Simulation summary

KCuO2 (space group Cmcm) by DFT-r2SCAN → net magnetization 0.00 μB per atom
tetragonal scandium diboride (space group No. 141) by DFT-r2SCAN → net magnetization 0.00 μB per atom
orthorhombic Hf6 N2 Po1 (space group No. 20) by DFT-r2SCAN → net magnetization 0.00 μB per atom
cubic Ba1 O6 Rb1 Sc1 W1 (space group No. 216) by DFT-r2SCAN → net magnetization 0.00 μB per atom